Computed values

1. AlBNP(11$\bar{2}$0) surface (#156), 6.3 Å thick: BEEF-vdW (remark: doubtful: it includes the strain energy of another functional's geometry) specific surface energy 1.35 J/m^2
2. Sn$_3$P$_4$(11$\bar{2}$0) surface (#166), 8.2 Å thick: HISS VBM depth below vacuum 5.09 eV
3. PdTi$_5$Sb$_2$(100) surface (#140), 10.4 Å thick: DFT-r2SCAN average nearest-neighbor distance 2.684 Å, film thickness t from the outermost nuclear positions 9.001 Å, closest atom–atom distance 2.597 Å
4. Ti$_2$Ba$_2$O$_5$ (#123), Mn substitutional on Ti (Mn$_{Ti}$), 1 out of 8: r2SCAN+rVV10 average DOS within approximately ±0.4 eV of the Fermi level 0.241 states/eV per atom, spin polarisation near the Fermi level -30.11 %, total spin moment m$_s$ of the cell 1.07 Bohr magnetons, maximum spin magnetic moment on a single atom 4.114 Bohr magnetons
5. HfSn4S2Se8 (P3m1), P substituting for S (site 2 of 2), 12.5% P: DFT-PBEsol total spin moment m$_s$ of the cell 0.972 Bohr magnetons, maximum spin magnetic moment on a single atom 0.464 Bohr magnetons
6. TaW2B6 (R-3m): DFT-PBEsol average DOS within approximately ±0.4 eV of the Fermi level 0.327 states/eV per atom, isotropic shear modulus μ (Hill approximation) 151.1 GPa, Young's modulus (Voigt–Reuss–Hill average) 392.3 GPa, ω$_{max}$(Γ) of the simulation cell 897.7 1/cm, ΔH$_{mix}$ relative to TaB$_2$ (P6/mmm) and WB$_2$ (P6/mmm) -12.77 meV/atom, Hill-averaged Poisson ratio 0.298
7. SrMg2Zn2In2 (R-3m), (11-20) surface, 11.5 Å film: DFT-HSE06 WF 3.73 eV
8. In$_2$Sc$_2$K$_4$PO$_7$ (#8), small pair separation: HSE12s computed widest DOS gap near the Fermi level E$_F$ 2.367 eV, computed energy gap between occupied and unoccupied states 2.367 eV